crystal & space group & system & method & result \\
\hline
tetragonal Ta-W-Mo compound TaW5Mo4 & P4/mmm, tetragonal & biaxially strained by +3% in the (001) plane, cell otherwise fixed & rSCAN & R(589 nm) 57.44 %; real refractive index (589 nm) 3.722; k at 589 nm 3.562; real refractive index (193 nm) 0.961; k at 193 nm 3.051 \\
rhombohedral mercury rhenium fluoride (HgReF6) & R-3, rhombohedral & - & DFT (PBEsol) & R(589 nm) 2.485 %; real refractive index (589 nm) 1.374; k at 589 nm 0.002; real refractive index (193 nm) 1.293 \\